{"compound": "ZrCoGe (zirconium cobalt germanide)", "space_group": "P4/nmm", "method": "WC", "remark": "doubtful: it includes the strain energy of another functional's geometry", "E_form [eV per atom]": -0.72}